With DFT-r2SCAN, we obtain for Sc5Pt4In (P4/mmm) an interband ε2 at 3 eV of 6.4 and an interband ε2 at 5 eV of 18.
Calculations on K2ErTmTe4 (potassium erbium thulium telluride) (P2/m) with r²SCAN+rVV10 (remark: 4f levels left out) yield an E_hull of 0.0 meV per atom, a mass density of 5.62 g/cm^3 and a formation energy E_f calculated with spin–orbit coupling (SOC) of -1.619 eV atom⁻¹.